Computed values

According to GGA-PBEsol, a Hf2CN(1 1 0) slab (space group P4/mmm) (6.8 Å film) has a mean nearest-neighbour distance of 2.227 Å, a distance between the top and bottom atomic planes of the slab of 4.691 Å and a minimum distance between any two atoms of 2.159 Å. According to GGA-PBEsol, a B2NP(11-20) slab (space group P3m1) (5.8 Å film) has a mean nearest-neighbour distance of 1.568 Å, a distance between the top and bottom atomic planes of the slab of 5.404 Å and a minimum distance between any two atoms of 1.443 Å. According to r2SCAN+D3(BJ), a sheet of I-Cu2WS4 (4 layers) has a mean nearest-neighbour distance of 2.251 Å, a thickness between the outermost atoms of 17.77 Å and a mean interlayer d-spacing of 5.063 Å. At the PBE+D3(BJ) level, a sheet of Hf2VS4Se2 (space group Cm) (2 layers) shows a mean nearest-neighbour distance of 2.485 Å, a thickness between the outermost atoms of 8.997 Å and a mean interlayer d-spacing of 5.835 Å. At the GGA-PBEsol level, the (11-20) surface of ZnGeN2 (space group P3m1) (9.5 Å film) shows a mean nearest-neighbour distance of 1.850 Å, a distance between the top and bottom atomic planes of the slab of 8.412 Å and a minimum distance between any two atoms of 1.738 Å. According to rev-vdW-DF2, a sheet of NiPO3 (space group C2/m) (2 layers) (remark: not the ground state) has a mean nearest-neighbour distance of 1.674 Å, a thickness between the outermost atoms of 7.848 Å and a mean interlayer d-spacing of 5.177 Å. According to GGA-PBEsol, a PtNi3Al4(1 0 0) slab (space group Cmmm) (14.6 Å film) has a mean nearest-neighbour distance of 2.472 Å, a distance between the top and bottom atomic planes of the slab of 14.25 Å and a minimum distance between any two atoms of 2.413 Å. At the GGA-PBE level, the (110) surface of B2 RhAl (space group Pm-3m) (4.2 Å film) shows a mean nearest-neighbour distance of 2.566 Å, a distance between the top and bottom atomic planes of the slab of 2.117 Å and a minimum distance between any two atoms of 2.566 Å. According to GGA-PBE, a CuPt-type In0.5Ga0.5As(11-20) slab (10.6 Å film) has a mean nearest-neighbour distance of 2.523 Å, a distance between the top and bottom atomic planes of the slab of 9.186 Å and a minimum distance between any two atoms of 2.462 Å. At the GGA-PBEsol level, a HfSnSe4(0 0 1) slab (space group I41/a) (6.9 Å film) shows a mean nearest-neighbour distance of 2.616 Å, a distance between the top and bottom atomic planes of the slab of 6.120 Å and a minimum distance between any two atoms of 2.600 Å. According to GGA-PBEsol, the (001) surface of KF (space group Fm-3m) (10.6 Å film) has a mean nearest-neighbour distance of 2.621 Å, a distance between the top and bottom atomic planes of the slab of 7.933 Å and a minimum distance between any two atoms of 2.617 Å. At the GGA-PBEsol level, a CaGa(1 0 0) slab (space group Cmcm) (7.9 Å film) shows a mean nearest-neighbour distance of 2.841 Å, a distance between the top and bottom atomic planes of the slab of 6.054 Å and a minimum distance between any two atoms of 2.585 Å. According to GGA-PBEsol, the (11-20) surface of Ga2Te3 (space group R-3m) (6.1 Å film) has a mean nearest-neighbour distance of 2.711 Å, a distance between the top and bottom atomic planes of the slab of 4.357 Å and a minimum distance between any two atoms of 2.636 Å. At the GGA-PBEsol level, an ordered CdSe0.5Te0.5(11-20) slab (space group R3m) (8.9 Å film) shows a mean nearest-neighbour distance of 2.644 Å, a distance between the top and bottom atomic planes of the slab of 7.499 Å and a minimum distance between any two atoms of 2.587 Å. According to rev-vdW-DF2, a sheet of Ga2Se2Te (space group R-3m) (3 layers) has a mean nearest-neighbour distance of 2.614 Å, a thickness between the outermost atoms of 25.74 Å and a mean interlayer d-spacing of 9.589 Å. At the GGA-PBE level, the (11-20) surface of AuGaSTe (space group R3m) (6.4 Å film) shows a mean nearest-neighbour distance of 2.386 Å, a distance between the top and bottom atomic planes of the slab of 4.770 Å and a minimum distance between any two atoms of 2.251 Å. According to GGA-PBEsol, a FeCoTe2(1 0 0) slab (space group Imm2) (3.9 Å film) (remark: doubtful) has a mean nearest-neighbour distance of 2.451 Å, a distance between the top and bottom atomic planes of the slab of 3.400 Å and a minimum distance between any two atoms of 2.381 Å. According to GGA-PBE, the (010) surface of TaW2Mo2 (space group Fmm2) (4.5 Å film) has a mean nearest-neighbour distance of 2.599 Å, a distance between the top and bottom atomic planes of the slab of 2.384 Å and a minimum distance between any two atoms of 2.514 Å. According to GGA-PBE, a MoGe(10-10) slab (space group P6/mmm) (6.2 Å film) has a mean nearest-neighbour distance of 2.585 Å, a distance between the top and bottom atomic planes of the slab of 4.641 Å and a minimum distance between any two atoms of 2.534 Å. According to GGA-PBEsol, the (001) surface of TiO2(B) (space group C2/m) (18.8 Å film) has a mean nearest-neighbour distance of 1.854 Å, a distance between the top and bottom atomic planes of the slab of 17.16 Å and a minimum distance between any two atoms of 1.766 Å. At the LDA level, a pyrite-type PdSe2(1 0 0) slab (12.4 Å film) shows a mean nearest-neighbour distance of 2.449 Å, a distance between the top and bottom atomic planes of the slab of 10.76 Å and a minimum distance between any two atoms of 2.399 Å. At the GGA-PBEsol level, a GaVC2(11-20) slab (space group R3m) (4.9 Å film) shows a mean nearest-neighbour distance of 1.867 Å, a distance between the top and bottom atomic planes of the slab of 3.340 Å and a minimum distance between any two atoms of 1.775 Å. According to PBE+D3(BJ), a sheet of ordered MoSe0.5Te1.5 (space group Pm) (1 layer) has a mean nearest-neighbour distance of 2.659 Å, a thickness between the outermost atoms of 10.47 Å, a unit-cell edge length a of 3.396 Å and a unit-cell parameter b of 6.218 Å. According to GGA-PBEsol, a L12-ordered Fe3Pt(1 1 1) slab (4.2 Å film) has a mean nearest-neighbour distance of 2.560 Å, a distance between the top and bottom atomic planes of the slab of 2.109 Å and a minimum distance between any two atoms of 2.548 Å. At the GGA-PBEsol level, the (100) surface of W2MoSi6 (space group C2/m) (3.9 Å film) shows a mean nearest-neighbour distance of 2.439 Å, a distance between the top and bottom atomic planes of the slab of 2.775 Å and a minimum distance between any two atoms of 2.319 Å. At the GGA-PBE level, an InGaAlAs3(11-20) slab (space group P3m1) (4.2 Å film) shows a mean nearest-neighbour distance of 2.469 Å, a distance between the top and bottom atomic planes of the slab of 2.884 Å and a minimum distance between any two atoms of 2.421 Å. At the GGA-PBE level, an ordered Ta0.5Nb0.5Ga3(1 1 0) slab (space group Cmme) (11.5 Å film) shows a mean nearest-neighbour distance of 2.663 Å, a distance between the top and bottom atomic planes of the slab of 9.982 Å and a minimum distance between any two atoms of 2.605 Å. According to GGA-PBEsol, the (110) surface of NiO (space group Fm-3m) (8.7 Å film) (remark: not the ground state) has a mean nearest-neighbour distance of 1.994 Å, a distance between the top and bottom atomic planes of the slab of 7.137 Å and a minimum distance between any two atoms of 1.906 Å. At the LDA level, the (010) surface of KNO3 phase IV (space group Pnma) (5.3 Å film) shows a mean nearest-neighbour distance of 1.536 Å, a distance between the top and bottom atomic planes of the slab of 4.535 Å and a minimum distance between any two atoms of 1.243 Å. At the GGA-PBE level, a GaAs(11-20) slab (space group P63/mmc) (3.8 Å film) shows a mean nearest-neighbour distance of 2.632 Å, a distance between the top and bottom atomic planes of the slab of 2.569 Å and a minimum distance between any two atoms of 2.631 Å. According to GGA-PBE, an anti-rutile Ti2N(1 0 0) slab (5.0 Å film) has a mean nearest-neighbour distance of 2.021 Å, a distance between the top and bottom atomic planes of the slab of 3.745 Å and a minimum distance between any two atoms of 1.977 Å. According to GGA-PBEsol, a MnNbC2(10-10) slab (space group P63/mmc) (12.2 Å film) (remark: doubtful) has a mean nearest-neighbour distance of 2.031 Å, a distance between the top and bottom atomic planes of the slab of 10.90 Å and a minimum distance between any two atoms of 1.951 Å.